First-principles data

Within r²SCAN, cleavage along a (111) plane doped with Mn at Cu sites in Cu (space group Fm-3m, no. 225) (Mn coverage 9.04 atoms nm⁻² or 1 per 2 primitive 1×1 cells, no net cell charge, cleavage through a 2.06 Å interlayer gap) is found to have a maximum atomic moment m_max at a rigid cleavage opening of 2.2 Å of 3.75 Bohr magnetons and a maximum local magnetic moment at large rigid separation of 3.76 Bohr magnetons.
A freestanding 0.62-nm-diameter nanowire oriented along the [111] direction of ZrN (space group Fm-3m, no. 225) (20 atoms/cell, cell formula Zr10N10) was studied in RPBE on rescaled r2SCAN geometries, where its largest local magnetic moment on any atom equals 0.34 Bohr magnetons, its min. on-site moment μ_min (negative if antiparallel to μ_max) equals -0.01 Bohr magnetons and its Σμ_i over all atoms in the 20-atom cell equals 2.19 Bohr magnetons.
A freestanding 1.32-nm-diameter nanowire oriented along the [100] direction of ScAl (space group Pm-3m, no. 221) (24 atoms/cell, cell formula Al12Sc12) was studied in PBEsol on rescaled r2SCAN geometries, where its largest local magnetic moment on any atom equals 0.10 Bohr magnetons, its min. on-site moment μ_min (negative if antiparallel to μ_max) equals -0.01 Bohr magnetons and its Σμ_i over all atoms in the 24-atom cell equals 0.22 Bohr magnetons.
Within r²SCAN, cleavage along a (100) plane doped with Ga at Mo sites in Mo (space group Im-3m, no. 229) (Ga coverage 2.52 atoms nm⁻² or 1 per 4 primitive 1×1 cells, no net cell charge, cleavage through a 1.58 Å interlayer gap) (remark: r2SCAN probably overstates the clean faces' magnetism) is found to have a maximum atomic moment m_max at a rigid cleavage opening of 2.2 Å of 0.56 Bohr magnetons and a maximum local magnetic moment at large rigid separation of 0.94 Bohr magnetons.
Within RPBE on rescaled r2SCAN geometries, a freestanding 0.44-nm-diameter nanowire oriented along the [10-10] direction of Ta2N (space group P-3m1, no. 164) (6 atoms/cell, cell formula Ta4N2) (remark: functionals differ widely on its moments; another spin state competes) is found to have a largest local magnetic moment on any atom of 0.19 Bohr magnetons, a min. on-site moment μ_min (negative if antiparallel to μ_max) of 0.04 Bohr magnetons and a Σμ_i over all atoms in the 6-atom cell of 0.84 Bohr magnetons.
A freestanding 0.87-nm-diameter nanowire oriented along the [0001] direction of NbSi2 (space group P6222, no. 180) (27 atoms/cell, cell formula Nb9Si18) was studied in RPBE on rescaled r2SCAN geometries (remark: partly reconstructed from the ideal cut; functionals differ widely on its moments), where its largest local magnetic moment on any atom equals 0.00 Bohr magnetons.
Within r²SCAN, cleavage along a (111) plane doped with C at Si sites in CoSi2 (space group Fm-3m, no. 225) (fluorite-type structure, 2.05 C per nm² (1 per 4 primitive surface cells), charge-neutral cell, cleaved between atomic planes 1.53 Å apart, Si-terminated on both sides) (remark: r2SCAN probably overstates the clean faces' magnetism) is found to have a maximum atomic moment m_max at a rigid cleavage opening of 0.45 Å of 0.49 Bohr magnetons, a maximum atomic moment m_max at a rigid cleavage opening of 0.65 Å of 0.50 Bohr magnetons, a maximum atomic moment m_max at a rigid cleavage opening of 0.9 Å of 0.51 Bohr magnetons, a maximum atomic moment m_max at a rigid cleavage opening of 1.4 Å of 0.59 Bohr magnetons, a maximum atomic moment m_max at a rigid cleavage opening of 2.2 Å of 0.74 Bohr magnetons and a maximum local magnetic moment at large rigid separation of 0.80 Bohr magnetons.
A freestanding 0.83-nm-diameter nanowire oriented along the [100] direction of OsAl (space group Pm-3m, no. 221) (12 atoms/cell, cell formula Al6Os6) was studied in r²SCAN (remark: magnetic here, unlike the bulk, perhaps spuriously; functionals differ widely on its moments; its moments gain little, and may vanish with more k-points), where its largest local magnetic moment on any atom equals 0.30 Bohr magnetons, its min. on-site moment μ_min (negative if antiparallel to μ_max) equals -0.18 Bohr magnetons and its Σμ_i over all atoms in the 12-atom cell equals 0.37 Bohr magnetons.
Within RPBE on rescaled r2SCAN geometries, a free-standing 1.76 nm thick (100) film of Nb3Al (space group Pm-3n) (13 atomic layers, both faces Al/Nb-terminated) (remark: functionals differ widely on its moments) is found to have a largest local magnetic moment on any atom of 0.00 Bohr magnetons.
Within RPBE on rescaled r2SCAN geometries, a freestanding 1.51-nm-diameter nanowire oriented along the [001] direction of TiSi2 (space group Cmcm, no. 63) (45 atoms/cell, cell formula Ti15Si30) is found to have a largest local magnetic moment on any atom of 0.28 Bohr magnetons, a min. on-site moment μ_min (negative if antiparallel to μ_max) of -0.02 Bohr magnetons and a Σμ_i over all atoms in the 45-atom cell of 0.72 Bohr magnetons.
A free-standing 1.34 nm diameter [0001] nanowire of TaN (space group P-6m2) (38 atoms per repeat, as Ta19N19) was studied in RPBE on rescaled r2SCAN geometries (remark: a lower magnetic state may have been missed), where its largest local magnetic moment on any atom equals 0.50 Bohr magnetons, its min. on-site moment μ_min (negative if antiparallel to μ_max) equals -0.42 Bohr magnetons and its Σμ_i over all atoms in the 38-atom cell equals 0.17 Bohr magnetons.
A self-supporting film (orientation (101), thickness 1.66 nm) of IrSi (space group Pnma, no. 62) (atomic layers: 24, termination: Ir on Si (both surfaces), as-cut outer layer spacing: 0.21 Å) was studied in RPBE on rescaled r2SCAN geometries (remark: functionals differ widely on its moments), where its largest local magnetic moment on any atom equals 0.00 Bohr magnetons.
Within r²SCAN, a freestanding 0.77-nm-diameter nanowire oriented along the [001] direction of Al3Hf (space group I4/mmm, no. 139) (D0₂₂ structure, 24 atoms per repeat, Al18Hf6) (remark: partly reconstructed from the ideal cut; magnetic here, unlike the bulk, perhaps spuriously; functionals differ widely on its moments; its moments gain little, and may vanish with more k-points) is found to have a largest local magnetic moment on any atom of 0.14 Bohr magnetons, a min. on-site moment μ_min (negative if antiparallel to μ_max) of 0.00 Bohr magnetons and a Σμ_i over all atoms in the 24-atom cell of 0.52 Bohr magnetons.
Within RPBE on rescaled r2SCAN geometries, a self-supporting film (orientation (11-20), thickness 3.06 nm) of WC (space group P-6m2, no. 187) (21-atomic-layer-thick film) (remark: functionals differ widely on its moments) is found to have a largest local magnetic moment on any atom of 0.05 Bohr magnetons, a min. on-site moment μ_min (negative if antiparallel to μ_max) of 0.00 Bohr magnetons and a Σμ_i over all atoms in the 42-atom cell of 0.10 Bohr magnetons.